Calculated properties

stack of pseudomorphic Si on Si0.75Ge0.25(001), interface 1
functional: HISS
remark: the same calculation in HSE06 missed its lab check
valence band offset (VBM of Si0.75Ge0.25 less that of Si): 0.18 eV

diamond cubic silicon, Te-B pair (Te_Si–B_Si), charge 0, Cs but nearly C3v symmetry, local vibrational mode: the 2nd highest of 2
functional: HSE06 at r²SCAN's lattice
vibrational wavenumber in the harmonic approximation using a cell with 64 sites and a single k point: 631 1/cm

180° DW on (213̄0) in wurtzite-type CdSe, an IDB* with a kink every 2½ cells, whose step moves those kinks, at +3% biaxial strain across the polar axis
functional: HSE06 on r²SCAN+rVV10 geometries
remark: not checked against measurements
domain-wall energy: 76.1 mJ/m²
ΔE‡ for a one-step displacement of the whole domain wall, per wall area: 47.7 mJ/m²

zinc-blende aluminum arsenide (space group F4̄3m, No. 216), O dopant on an As site, in its lowest form at each charge
functional: DD-r²SCAN
remark: not checked against measurements
lowest eigenvalue of the elastic dipole tensor in charge state -1, with the Fermi level at the VBM (positive for lattice expansion): -18.6 eV
elastic dipole P_mid (intermediate eigenvalue, positive for outward expansion of the crystal), charge -1, E_F = VBM: -15.4 eV
largest principal value of the elastic dipole tensor in charge state -1 with the Fermi level at the VBM (positive for lattice expansion): -1.9 eV

N_O defect in a-In-Ga-O (In/Ga = 1/1), at an O site originally bonded to Ga at 1.81 Å, In at 2.05 Å, In at 2.21 Å, Fermi level at the conduction band minimum, against ½N2 and ½O2
functional: hybrid DFT (HSE06)
remark: a learned potential made the glass; not checked against measurements, and a related check on crystals missed; one site in one model
formation energy in charge state +1: 5.51 eV
formation energy in charge state -1: 3.95 eV

amorphous InGaZnO4 of low density (5.53 g/cm³), In atom (with a share of the trapped electrons; neighbours O at 2.07, 2.17, 2.25 and 2.40 Å; nearest metal In at 2.92 Å; 3.01 Å from the defect) at interstitial H (charge -1; as a hydroxyl; nearest metals In at 2.5 Å, In at 2.7 Å, Zn at 2.7 Å, In at 2.7 Å and In at 2.9 Å)
functional: DFT (r2SCAN)
remark: not checked against measurements; a learned potential made the glass; metals trap two of the electrons, and in HSE06 such forms are almost never as stable as charge +1; includes a lasting rearrangement of the glass; without the cell's charged background, about 0.2 eV higher per unit of positive charge; with the core hole its sign may differ
ΔE_B(In 1s, initial state) with respect to the pristine-film In average: 0.33 eV
initial-state In 1s core-level binding energy shift relative to the same atom in the defect-free structure: 0.19 eV

bond-breaking step that turns adsorbed CH₃CHCH into adsorbed CH₂CHCH plus hydrogen adatom on Ni/Si-terminated NiSi(111)
functional: rev-vdW-DF2
C-H bond length in the transition state (breaking bond): 1.75 angstrom
abs(ν_imag) at the TS, rigid slab: 885 1/cm
net atomic Bader charges summed over the adsorbate in the transition state: -1.95 e
ZPE difference between transition state and initial state: -0.16 eV

In-Ga-Zn oxide (amorphous, 3:1:2 metal atomic ratio), O atom (bonded to 1 In, 1 Ga and 2 Zn; 2.96 Å from the defect) at interstitial H (charge -1; as H on metal; nearest metals Zn at 1.6 Å, In at 2.1 Å, Zn at 2.6 Å, Zn at 2.7 Å and Zn at 3.1 Å)
functional: LAK on r²SCAN geometries
remark: such values missed their lab check; a learned potential made the glass; usually not the lowest form at this charge
¹⁷O NMR quadrupolar coupling parameter C_Q: -2.64 MHz

amorphous SiO2 with 4.1 OH per nm², reaction O-H* + CoCp2 → O-Co(C5H5)* + CpH (CoCp2 = bis(cyclopentadienyl)cobalt) at a full inhibitor layer of acetic acid (bound by AcOH + OH* → C2H3O2* + H2O; 3.4 per nm²), less one molecule per cell,, 1.45 nm² cell, gas at 10 Pa
functional: transition-state theory on rev-vdW-DF2//r²SCAN+rVV10
remark: not checked against measurements; its electronic state is in doubt; one patch of a glass that a learned potential made; the slab has a lower form; with estimated vibrations
log10(r_net / s⁻¹) per site at 150 °C, competing reactions neglected: -13.5
log10(r_net / s⁻¹) per site at 250 °C, competing reactions neglected: -11.1
log10(r_net / s⁻¹) per site at 350 °C, competing reactions neglected: -9.5

the reaction Ti(NH3)Cl4* → Ti(HCl)(NH2)Cl3* on N/Ti-terminated TiN(100)
functional: harmonic transition-state theory on optB88-vdW//rev-vdW-DF2
remark: the same calculation in rev-vdW-DF2 missed its lab check on barriers
log10(k_f/s⁻¹) at 200 °C: -2.7
log10(k_f/s⁻¹) at 300 °C: -0.1
log10(k_f/s⁻¹) at 400 °C: 1.7
log10 of the reverse rate constant in s⁻¹ at 300 °C: 10.4

c-[C(CH₂CH₃)(O)CCHCHCH]* + O* → c-[C(CH₂CH₃)(O)CCCHCH]* + OH* on Ru(101̄5)
functional: rev-vdW-DF2
remark: this method missed its lab check
activation barrier from reactants adsorbed at infinite separation: 1.54 eV

clean Mo(110), reaction [C5HF6O2]* + Mo(CO)6 → [C5HF6O2]Mo(CO)5* + CO at a full inhibitor layer of hexafluoroacetylacetone (enol) (bound by Hhfac → C5HO2F6* + ½ H2; 2.6 per nm²), 1.54 nm² cell
functional: r²SCAN+rVV10
remark: an unconfirmed saddle
reacting Mo-O distance at the transition state: 2.83 angstrom
reacting Mo-C distance at the transition state: 2.99 angstrom

gaseous Ta(SiMe3)Cl4⁺, doublet, rearranged, cation of: tetrachloro(trimethylsilyl)tantalum
functional: ωB97X-D3(BJ)
charge on the Ta atom from Hirshfeld population analysis (HPA): 0.61 e
lowest Cl Hirshfeld atomic charge: -0.06 e
most positive stockholder (Hirshfeld) charge of any Cl atom: 0.05 e
Hirshfeld spin population on the Ta atom: 0.78
lowest Hirshfeld atomic spin density among the Cl atoms: 0.03
maximum Hirshfeld atomic spin population for Cl: 0.06

Ir(111) with adsorbed SiF₃CH₃
functional: detailed balance with unit sticking on rev-vdW-DF2
remark: this method missed its lab check on binding energies
log10 k_des (s⁻¹) at 200 °C: 12.7
log10 k_des (s⁻¹) at 300 °C: 13.1
log10 k_des (s⁻¹) at 400 °C: 13.3

Cl in place of one Si atom 5.1 Å below the Si-terminated C49-TiSi2(021) surface, axes a < c < b
functional: r²SCAN+rVV10 on rescaled rev-vdW-DF2 geometries
remark: the same calculation in rev-vdW-DF2 missed its lab check on pure metals; the real surface would probably be partly covered by its own adatoms
substitution energy of Cl for Si (Cl referenced to gas-phase HCl minus ½ H₂, Si to solid Si): 2.80 eV

amorphous In-Ga-Zn oxide (In:Ga:Zn = 4:1:1), O atom (bonded to 1 In, 1 Ga and 1 Zn; 3.22 Å from the defect) at an O vacancy (charge +2; the missing O was bonded to 3 In and 1 Ga; nearest metals In at 2.2 Å, In at 2.4 Å, Ga at 2.6 Å, In at 2.8 Å and In at 3.8 Å)
functional: LAK on r²SCAN geometries
remark: such values missed their lab check; a learned potential made the glass
¹⁷O NMR quadrupolar coupling parameter C_Q: 6.41 MHz

aqueous cleavage of the Si-Si bond of SiH2-SiH2 in the ring SiH2(SiH2)4 (a cluster model of amorphous silicon) by F⁻, 3 further explicit waters, etchant at 1 mol/L, an alternative to the lowest path found, associative path
functional: LC-ωPBE-D3(BJ)/SMD//B3LYP-D4
remark: this method missed its lab check; rough, as a constrained structure stands in for a saddle
activation free energy at 25 °C (largest rise from the reactants or any earlier minimum): 100.7 kJ mol⁻¹

LiF(100), reaction Li(CO)* + CO(g) → Li(CO)2* at a top Li atom (originally bonded to 5 F), 1.18 nm² cell
functional: RPBE//r²SCAN+rVV10
remark: not checked against measurements; a state may be metastable
ΔE of ligand uptake: 1.58 eV

Si0.5Ge0.5(100)-(2×1), with one Cl on each dimer atom, etch step (*Ge)(*Si)SiCl2 → the surface without it + SiCl2(g) (SiCl2 leaving; once the site has reacted with 1 HCl), 1.22 nm² cell
functional: r²SCAN+rVV10
remark: this method missed its lab check on barriers; a lower path may exist; includes the strain of a crowded layer; one random arrangement of the alloy; the saddle may be that of another motion
activation energy: 2.16 eV
overall barrier including desorption (largest rise from any state to a later one): 2.89 eV

initially bare Ni(110), after adsorbing 17.7 H per nm², 0.68 nm² cell
functional: r²SCAN+rVV10
remark: its electronic state is in doubt
broken back-bond count per simulation cell: 0.0

gaseous La(SH)⁺, doublet, cation of: (sulfanyl)lanthanum
functional: ωB97X-D3(BJ)
charge on the La atom from Hirshfeld population analysis (HPA): 1.15 e
sum of Hirshfeld atomic charges over the SH fragment: -0.15 e
Hirshfeld spin population on the La atom: 0.98
Hirshfeld spin population on the sulfanyl ligand: 0.02

aqueous Si-O scission with H₂SO₄ as the etching species (Si(OH)₃-OSi(OH)₃ cluster for SiO₂), 3 further explicit waters, etchant at 1 mol/L, its parts already together, associative path
functional: ωB97M-V/SMD//B3LYP-D4
remark: this method missed its lab check
G_rel of the reactant complex (RC) at 25 °C, with the infinitely separated reactants set to zero: 9.8 kJ mol⁻¹
ΔG‡(TS1) vs. separated reactants (Si–O formation + H transfer, 25 °C): 61.5 kJ mol⁻¹
Gibbs free energy of the first intermediate (adduct) relative to the separated reactants at 25 °C: 58.1 kJ mol⁻¹
G(TS2) − G(separated reactants) for H transfer at 25 °C: 63.5 kJ mol⁻¹
relative Gibbs energy of the adduct INT2 (25 °C, separated reactants as zero): 57.6 kJ mol⁻¹
relative Gibbs energy of the post-reaction complex (25 °C, separated reactants as zero): 30.3 kJ mol⁻¹

clean Si-Co-Si trilayer-terminated CoSi₂(111), Cl atom (bonded to Si and Co of the surface; one of 2 alike) of reacted SiCl4 (split into Cl2Si (on Co) and 2 × Cl (on Co and Si)), coverage 0.91 per nm²
functional: r²SCAN+rVV10
remark: other products may be lower
r(Cl_ads–Si_surf): 2.24 angstrom
r(Cl_ads–Co_surf): 2.37 angstrom
height along the surface normal, measured from the adsorbate-free slab's topmost heavy atom: 1.7 angstrom

RuAl (space group Pm-3m), in uniaxial strain normal to (110), lateral lattice held
functional: DFT (r2SCAN)
small-strain longitudinal modulus: 386 GPa

Rh_Ru in a-Ru₇₂B₂₈, mean over sites
functional: RPBE on r²SCAN geometries
remark: not checked against measurements; a learned potential made the glass
energy of substitution with Rh and Ru chemical potentials taken from the bulk elements: -0.12 eV

wurtzite AlN (space group P63mc), As on N's site, charge +1, 1 unpaired electron, no free-carrier scattering, 1e20 defects/cm³, averaged over directions
functional: r²SCAN + T-matrix and Boltzmann transport
remark: this method missed its lab check on dopants that give free carriers; leaves out scattering by the defect's spin or reorientation
lattice thermal conductivity at 300 K with defect scattering from the mass difference only: 166 W m⁻¹ K⁻¹

slab model of the monoclinic HfO₂ (110) surface (P21/c, free-standing, 8 cation layers), with 1 × (O added as a peroxide) on each face per 38 Å² cell
functional: r²SCAN+rVV10
remark: the same calculation in HSE06 missed its lab check; the k-mesh can miss a band edge
depth of the bulk valence band maximum below the average of the two surface vacuum levels: 6.62 eV

TaC (space group Fm-3m), slip by 1/2[1-10] on (110)
functional: RPBE on r²SCAN geometries
remark: not checked against measurements
unstable stacking-fault energy, relaxed only along the normal: 1478 mJ/m²

NH on S's site in free-standing monolayer 2H-MoS2
functional: rev-vdW-DF2
remark: a lower bound, as the guest's own compounds aren't counted; not checked against measurements
E_f(q=0) under Mo-rich conditions with N and H from N₂ and H₂ gas, respectively: -1.20 eV
E_f(q=0) under S-rich conditions with N and H from N₂ and H₂ gas, respectively: 0.14 eV

4-cation-layer rutile (P42/mnm) TiO₂(110) slab in vacuum, 2×1 cell, with 2 × (O replaced by NH) on each face per 38 Å² cell
functional: PBEsol on r²SCAN+rVV10 geometries
remark: not checked against measurements
surface energy σ (mean of both faces, relative to the crystal and free NH3 and H2O at 0 K): 1.33 J/m²
energy per O-to-NH exchange on the clean film by reaction with NH₃ and loss of H₂O (products minus reactants): 0.967 eV

bilayer of H-MoSTe (S-Mo-Te from the bottom) on MoSe2 sliding from AbA BcB to AbA CaC stacking, sites lettered from the bottom, anions in capitals, strained to a common lattice
functional: DFT (LDA)
remark: not checked against measurements; the LDA lacks long-range dispersion
interlayer binding energy (in AbA BcB stacking): 14.79 meV/Å²

(010) surface of fluorinated β-Ga₂O₃, 11.6 F atoms/nm², reaction Ga(Me2amd)* + F* + H(Me2amd)(g) → Ga(Me2amd)2* + HF(g) (Me2amd = N,N'-dimethylacetamidinate) at a top Ga atom (originally bonded to 3 F and 2 O), 1.37 nm² cell
functional: ωB97M-V//r²SCAN+rVV10
remark: not checked against measurements; a state may be metastable; the surface is metastable, as it has a lower form
ΔE of ligand uptake: 0.24 eV